Simulation summary

According to HSE, a Sr-on-Hf substitution in polar orthorhombic hafnium(IV) oxide [Pca21] (net spin 2 μB at charge +2 and 1 μB at charge +1, in a metastable form at charge +1) (remark: the same atoms are lower as another defect; from an extrapolated curve; such barriers missed their lab check, and real ones can be far lower) has a classical thermal barrier for hole capture from the 1D configuration-coordinate model, starting charge state +1 of 0.08 eV and a Marcus-theory energy barrier to hole capture, initial charge +1 of 0.09 eV.